Simulation summary

| Compound | Symmetry | Theory | Mean atoms-in-molecules (AIM) charge on Rb [e] | Mean atoms-in-molecules (AIM) charge on Fe [e] | Mean atoms-in-molecules (AIM) charge on Cr [e] | Mean atoms-in-molecules (AIM) charge on S [e] |
|---|---|---|---|---|---|---|
| CrFeRbS3 | P21/m, monoclinic | r2SCAN meta-GGA | 0.83 | 0.90 | 1.39 | -1.04 |